Simulation summary

r2SCAN predicts that Ni3AgCuGa3 (Pmm2) has a density of states within about 0.2 eV of the Fermi level of 0.465 states/eV per atom. r2SCAN gives Au3 In2 Ni4 (C2/m, no. 12) (biaxially strained by +2% in the (001) plane, cell otherwise fixed) a density of states within about 0.2 eV of the Fermi level of 0.554 states/eV per atom, an energy relative to the unstrained cell of 12.76 meV/atom and a mean in-plane stress, positive in tension of 6.457 GPa. LDA gives C1 W1 (P4/nmm, no. 129) (biaxially strained by +1.5% in the (100) plane) a density of states within about 0.2 eV of the Fermi level of 0.488 states/eV per atom and a mean Fermi velocity of 7.035 10⁵ m/s. AM05 predicts that Ca2 O6 Ru1 Sc1 (C2/m, no. 12) has a density of states within about 0.2 eV of the Fermi level of 0.239 states/eV per atom, a spin polarisation near the Fermi level of 41.54 % and a largest spin moment on one atom of 1.840 μB.